Computed values

Rh4Y5Si10 (No. 127) by r²SCAN → ρλ along the worst axis 45.7 ×10⁻¹⁶ Ω m²
HfSrP2 (No. 160) by r²SCAN → ρλ along the worst axis 238 ×10⁻¹⁶ Ω m²